BeCdGeS3O (P1, no. 1) ((010) in-plane biaxial strain of -2%) was studied in hybrid DFT (HSE06), where its calculated Eg equals 2.96 eV.
Within hybrid DFT (HSE06), SrHOI (P63mc) (-2% biaxial strain in the (0001) plane) is found to have a calculated Eg^dir of 4.524 eV.
Within PET-MAD-S 1.6 (machine-learned potential), CaAg2Ga3 (P6/mmm) (remark: without LO-TO splitting) is found to have a highest-frequency Γ mode without LO–TO splitting of 218 1/cm.
Within hybrid DFT (HSE06), TaRhNi2 (P4/mmm, no. 123) is found to have a near-Fermi-level density of states (DOS, window half-width ≈ 0.2 eV) of 0.172 states/eV per atom and a mean carrier speed at the Fermi energy of 4.435 10⁵ m/s.